Simulation summary

formula & case & functional & remark & indium-115 quadrupolar coupling C_Q [MHz] \\
\hline
underdense amorphous InGaZnO4 of density 5.53 g/cm³ & In atom (bonded to 4 O; to 5 O without the defect; 2.49 Å from the defect) at an O vacancy (charge 0; the missing O was bonded to 4 In; nearest metals In at 2.0 Å, In at 2.1 Å, In at 2.5 Å, In at 2.5 Å and Ga at 3.5 Å) & LAK on r²SCAN geometries & such values missed their lab check, which had only other elements; a learned potential made the glass & 277 \\